Computed values

- cubic Nb$_6$NiIn (Pm-3): r2SCAN meta-GGA shear modulus G 70 GPa, E-modulus 185 GPa
- tetragonal TiIrPt$_6$BeSi (I4mm): r2SCAN meta-GGA pressure coefficient of the highest zone-center phonon frequency 4.12 cm⁻¹ per GPa, Grüneisen parameter γ of the highest Γ-point mode 2.11, pressure coefficient of the highest-frequency Raman mode 4.12 cm⁻¹ per GPa, γ$_{min}$ for Γ-point modes with ω > 50 cm⁻¹ 1.83, B (hydrostatic compression) 240 GPa, highest Γ-point phonon frequency without LO–TO splitting 467 cm^-1
- triclinic Fe$_3$Al$_2$Si$_3$(10-1) (P-1), non-spin-polarized: r2SCAN meta-GGA γ$_{surf}$ 2.04 J m-2
- monoclinic Se$_5$S (C2): HSEsol computed VBM–CBM gap 1.95 eV